First-principles data

MoNiP (P-62m) | r²SCAN, for the best-conducting or the mean polarisation (remark: above a zero of ε1 at 0.32 eV that is too damped to count) | lowest plasmon energy for the most conductive or the average polarisation: 23.78 eV
Sn2ZnMgO6 (R3, no. 146) | a calculation of effective masses (r²SCAN on HSE06's structure, without spin-orbit coupling) | minimum eigenvalue of the hole effective-mass tensor: 2.10 m_0 | hole effective mass in the heaviest direction: 4.43 m_0 | energy separation to the next band at the valence band maximum: 0.26 eV | minimum interband spacing to the next-higher band over near-edge electron states: 3.68 eV | closest approach in energy of the top valence band to the next lower band around the VBM: 0.02 eV
ZnGeP2O7 (P3, no. 143) | r2SCAN meta-GGA | average volume per atom: 16.1 Å3/atom
InNaF4 (Cmc21, no. 36) | DFT (PBE) | average volume per atom: 16.5 Å3/atom